DFT results

| Formula | Space group | Case | Method | Remark | Result | expt. |
|---|---|---|---|---|---|---|
| ordered Zn0.75Cd0.25S | P-43m, No. 215 | - | DFT-PBEsol | - | volume 20.9 Å³ per atom | - |
| iron nickel gallium nitride FeNi5Ga2N2 | I4/mmm, No. 139 | - | DFT (LDA) | doubtful: it includes the strain energy of another functional's geometry | formation energy -0.31 eV per atom | - |
| ordered Hf0.5Ti0.5GeSi | F222, No. 22 | Sc_Ti, 16.7% Sc-doped | DFT-PBEsol | - | density of states within about 0.4 eV of the Fermi level 0.366 states/eV per atom | - |
| Ge5Si2C | P3m1 | neutral Ge-on-C antisite, under -0.5% of biaxial strain in the (0001) plane (on the ordered crystal's own axes), 32-atom cell | DFT (LDA) | - | density of states within about 0.4 eV of the Fermi level 0.102 states/eV per atom | - |
| ordered In0.5Al0.5P0.25As0.75 | R3m, No. 160 | In_P[0], relative to the pure elements, supercell of 32 atoms | DFT (LDA) | doubtful | formation energy 2.14 eV | - |
| cobalt nickel boride CoNiB2 | Pmc21, No. 26 | (010) surface, 11.7-Å-thick slab | DFT (LDA) | - | density of states within about 0.2 eV of the Fermi level 0.544 states/eV per atom | - |
| ScAlN2 | P4/mmm | (110) surface, 4.3 Å film | SCAN | - | electron affinity 2.31 eV | - |
| RhCoAl2 | P4/mmm | (110) surface, 8.3 Å film | DFT-r2SCAN | - | density of states within about 0.2 eV of the Fermi level 0.329 states/eV per atom; spin polarisation near the Fermi level -22.61 %; largest spin moment on one atom 1.142 μB | - |
| tellurium (Te) | P3121, No. 152 | (0001) surface, 8.0-Å-thick slab | DFT-PBE | - | work function 4.55 eV | Te (P3121): work function = 4.73 eV (thermal work function) |
| chalcopyrite silver indium selenide | - | (110) surface, 6.6-Å-thick slab | DFT-PBE | - | ionization potential 5.65 eV | - |
| intermetallic FeCoNi2 | P4mm, No. 99 | - | DFT-PBEsol | - | net magnetic moment 1.36 μB per atom | - |
| zinc-blende CdTe | F-43m | (110) surface, 11.4 Å film | PBE+D3(BJ) | - | calculated band gap 1.36 eV | bulk CdTe (F-43m): band gap = 1.45 eV (bulk) |
| tungsten iridium oxide WIrO4 | Cmmm, No. 65 | (010) surface, 9.9-Å-thick slab | DFT-PBE | doubtful: it includes the strain energy of another functional's geometry | surface energy 1.05 J/m² | - |
| SnZrSe2Te2 | Pm, No. 6 | - | PBE+D3(BJ) | - | mean spacing of the layers 6.436 Å | - |
| intermetallic MnFe6 | C2/m, No. 12 | - | MEAM (force field) | - | shear modulus (Hill average) 42.91 GPa; Young's modulus (Hill average) 118.5 GPa; Poisson's ratio (Hill average) 0.380; longitudinal speed of sound in a polycrystal 5.338 km/s; transverse speed of sound in a polycrystal 2.345 km/s; elastic Debye temperature 345.7 K | - |
| ordered MoSe1.5Te0.5 | P-3m1, No. 164 | V_Mo[0] (next to 6 Se), cell size N_atoms = 36 | PBE+D3(BJ) | doubtful: the moment doesn't fit the electron count, so bands are partly filled on this k-mesh | net spin moment of the cell 0.751 μB; largest spin moment on one atom 0.093 μB | - |
| tin nitride (Sn3N4) | P31c, No. 159 | C_N (site 4 of 4), substituted fraction x = 1/16 | SevenNet-0 (machine-learned potential) | - | substitution energy 2.49 eV | - |
| intermetallic NiCu2Al3 | P-3m1, No. 164 | (10-10) surface, 10.7-Å-thick slab | DFT-PBEsol | - | mean distance to the nearest neighbour 2.468 Å; distance between the film's outermost nuclei 9.487 Å; shortest distance between two atoms 2.421 Å | - |
| WNbSe2Te2 | P3m1, No. 156 | Nb_W[0], relative to the pure elements, supercell of 24 atoms | DFT-PBEsol | doubtful: it includes the strain energy of another functional's geometry | formation energy -1.19 eV | - |
| barium lead sulfide BaPbS2 | R-3m, No. 166 | (11-20) surface, 6.5-Å-thick slab | DFT-PBEsol | - | electron affinity 3.02 eV | - |
| intermetallic AuAg9In2 | P4/mmm, No. 123 | V_Ag[0] (site 1 of 4), cell size N_atoms = 24 | revPBE+D3(BJ) | - | density of states within about 0.4 eV of the Fermi level 0.291 states/eV per atom | - |
| Ni | Fm-3m | (001) surface, 15.8 Å film | DFT-PBEsol | - | work function 5.01 eV | work function = 5.22 eV ((001) face) |
| yttrium tantalum chloride YTaCl8 | P2, No. 3 | - | SevenNet-l3i5+D3(BJ) (machine-learned potential) | - | formation energy -1.77 eV per atom | - |
| Hf5C2N3 | C2/m | O substituting for N (site 2 of 2), 1 in 9 | DFT-r2SCAN | - | density of states within about 0.4 eV of the Fermi level 0.226 states/eV per atom | - |
| ordered Hf0.75Zr0.25O2 | Amm2, No. 38 | Ta_Hf (site 1 of 2), substituted fraction x = 1/6 | DFT-r2SCAN | doubtful: two programs disagree under PBEsol | largest spin moment on one atom 0.711 μB | - |
| TaLi2SbO6 | R-3, No. 148 | (11-20) surface, 10.3-Å-thick slab | DFT-PBEsol | - | surface energy 1.42 J/m² | - |
| titanium tungsten aluminum carbide TiW3Al2C2 | P3m1, No. 156 | Ta_W (site 2 of 3), substituted fraction x = 1/12 | DFT-r2SCAN | - | substitution energy -1.23 eV | - |
| Si3CGe2 | P3m1 | neutral C vacancy, 24-atom cell | DFT-PBEsol | - | mean outward shift of the defect site's first shell of neighbours -1.289 Å; largest shift of a host atom 1.289 Å | - |
| GeSi2 | Cm, No. 8 | Ge_i[0], cell size N_atoms = 36 | GFN1-xTB (tight binding) | - | calculated gap between filled and empty levels 0.000 eV | - |
| Ga6TeS2Se3 | P321, No. 150 | - | DFT (LDA) | - | mean electron effective mass 0.11 electron masses | - |
| gallium aluminum arsenide Ga2AlAs3 | Imm2, No. 44 | (100) surface, 6.1-Å-thick slab | PBEsol+D3(BJ) | - | ionization potential 5.10 eV | - |
| perovskite AlTi3C | - | - | DFT-PBEsol | - | density of states within about 0.4 eV of the Fermi level 0.663 states/eV per atom | - |